Simulation summary

Ca3RuO6 (R-3, No. 148) was studied in r²SCAN, where its net magnetic moment μ equals 0.20 μB/atom. (C6H8N2)(C6I2F4) (P-1) was studied in r2SCAN+rVV10, where its distance to the convex hull equals 361 meV/atom, its cohesive energy (E_coh) equals 4.80 eV atom⁻¹, its crystal density equals 2.49 g/cc and its formation energy per atom including spin-orbit coupling equals -0.254 eV atom⁻¹. Within r2SCAN+rVV10, C2H14F4O5SZr (P-1, No. 2) is found to have a formation energy of -1.35 eV atom⁻¹. Ni5O4(AsO4)2 (C2) was studied in r2SCAN+U shifted to the HSE06 gap, where its RI (long-wavelength limit) equals 2.52, its optical dielectric constant equals 6.34, its refractive index at 589 nm equals 2.29, its long-wavelength birefringence equals 0.589, its optical birefringence at 589 nm equals 0.442 and its photon energy at which the direct absorption coefficient reaches 1 μm⁻¹ equals 1.58 eV. Within r²SCAN, Ti4C2BiSb (P-6m2, No. 187) is found to have a volume-specific absorption cross-section σ_abs/V of a small sphere in H₂O (400–700 nm) of 16 μm²/μm³ and a volume-specific absorption cross-section σ_abs/V of a small sphere in H₂O (700–1350 nm) of 5.5 μm²/μm³. Y4Pd3Si (Pmm2, No. 25) was studied in r²SCAN, where its mean Bader atomic volume of yttrium equals 16.4 Å³, its mean Bader atomic volume of palladium equals 28.8 Å³ and its mean Bader atomic volume of silicon equals 28.1 Å³. Within r²SCAN, Sc3Mg3PdAu2 (P-62m, No. 189) is found to have an average Sc Bader charge of 1.56 e, an average Mg Bader charge of 1.45 e, an average Pd Bader charge of -3.32 e and an average Au Bader charge of -2.85 e. Within r²SCAN, Ta5CrFe4 (P4/mmm, No. 123) is found to have a bare intraband plasma frequency ħω_p of 4.07 eV, a lowest bare plasma energy over all polarisations of 3.16 eV, a first (lowest) plasmon energy of 21.60 eV, a solar absorptance at zero transmittance of 42 %, a VLT (10 nm film) of 16 % and a width of the energy range where the principal components of Re ε differ in sign of 0.00 eV. Within r²SCAN, Sc6Sn2CO (Fm-3m) (remark: metallic, and in good metals electrons carry most of the heat) is found to have a ratio of bulk to shear moduli (K/G) of 1.44, a v_l of 6.43 km/s, a v_t of 3.86 km/s, a mean sound speed of 4.27 km/s, a Debye characteristic temperature of 485 K and a theoretical minimum κ_L of 1.1 W m⁻¹ K⁻¹. Within r2SCAN+rVV10, NaLiMnTe2 (P3m1) is found to have an electron DOS effective mass of 3.4 m_e, a N_c at room temperature of 1.6e+20 cm⁻³, a ΔE to next CB (same spin) of 0.08 eV, a hole effective mass of 0.86 m_e, a DOS effective mass m*_DOS (holes) of 1.3 m_e and an effective DOS N_v (T = 300 K) of 3.9e+19 cm⁻³. C12H4N2S2 (P-1, No. 2) was studied in r2SCAN+rVV10, where its bulk elastic modulus equals 13 GPa. Within r2SCAN+rVV10, TiSnS4 (P2/m, No. 10) is found to have a Ti-site V_zz of 1.51 ×10²¹ V/m², an electric field gradient asymmetry η at the titanium nucleus of 0.74, a size of the Ti NMR quadrupolar coupling C_Q of 8.99 MHz, a highest zero-field quadrupole resonance frequency of the Ti nuclei of 1.81 MHz, a Sn-site V_zz of 6.05 ×10²¹ V/m² and an electric field gradient asymmetry η at the tin nucleus of 0.08. Within r²SCAN, Mn5Ru3 (Cmmm, No. 65) is found to have a reflectivity (450 nm) of 62 %, a reflectivity (550 nm) of 61 %, a reflectivity (633 nm) of 61 % and a reflectivity (650 nm) of 61 %. Pb2CuPuO8 (C2/m) was studied in r²SCAN, where its distance to the convex hull equals 63 meV/atom, its cohesive energy (E_coh) equals 4.40 eV atom⁻¹, its crystal density equals 8.48 g/cc and its formation energy per atom including spin-orbit coupling equals -1.440 eV atom⁻¹. Within r²SCAN, Ca4Pt2Zn3 (C2/m) is found to have an orbital-resolved DOS at E_F for Ca 3d (eV⁻¹ per Ca atom) of 0.46, an orbital-resolved DOS at E_F for Pt 5d (eV⁻¹ per Pt atom) of 0.12 and an orbital-resolved DOS at E_F for Zn 3d (eV⁻¹ per Zn atom) of 0.006. Within r2SCAN+U+rVV10, Tl2VCl5 (P4/mmm) is found to have a volume per atom of 28.1 Å3/atom.